Calculated properties

Q: What does DFT (r2SCAN) give for TiZrTa2Ge2 (I4mm)?
A: The energy of formation is -0.60 eV per atom.

Task: estimate the RPA@r2SCAN result for Pt2GeSi (Cm, No. 8) (remark: doubtful: it includes the strain energy of another functional's geometry).
Answer: energy of formation -0.41 eV per atom

Q: What does DFT (r2SCAN) give for V3AuCu (I4mm)?
A: The energy of formation is -0.06 eV per atom.

Q: What does PET-OMat-S (machine-learned potential) give for AgGaGeSe4 (I-4, No. 82)?
A: The energy of formation is -0.38 eV per atom.

Q: What does hybrid DFT (HSE06) give for Mg4Al (Immm, No. 71)?
A: The energy of formation is 0.02 eV per atom.

Q: What does hybrid DFT (HSE06) give for GaSbAs2 (R-3m)?
A: The energy of formation is 0.02 eV per atom.

Q: What does DFT (r2SCAN) give for Zr2PtSi2 (Immm, No. 71)?
A: The energy of formation is -1.11 eV per atom.

Task: estimate the WC result for MgPd3Ag2 (P-3m1, No. 164) (remark: doubtful: it includes the strain energy of another functional's geometry).
Answer: energy of formation -0.31 eV per atom

Q: What does DFT (PBEsol) give for Au3Zn (I4/mmm, No. 139)?
A: The energy of formation is -0.13 eV per atom.

Q: What does DFT (r2SCAN) give for Zn5Ga2S8 (I-4m2, No. 119)?
A: The energy of formation is -0.94 eV per atom.

Q: What does hybrid DFT (HSE06) give for Mg2CdPd3Zn2 (Immm, No. 71)?
A: The energy of formation is -0.63 eV per atom.

Task: estimate the PET-OMat-S (machine-learned potential) result for PtNiCu2 (I-4m2, No. 119).
Answer: energy of formation -0.08 eV per atom

Q: What does hybrid DFT (HSE06) give for Lu6Pb3O2 (I4/mmm, No. 139)?
A: The energy of formation is -1.41 eV per atom.

Q: What does DFT (PBEsol) give for Ca6HfSe2S6 (Fm-3m)?
A: The energy of formation is -2.04 eV per atom.

Task: estimate the DFT (LDA) result for Mg6GaSn (P4/mmm, No. 123).
Answer: energy of formation -0.08 eV per atom

Q: What does TM give for TaSi (I41md)?
A: The energy of formation is -0.22 eV per atom.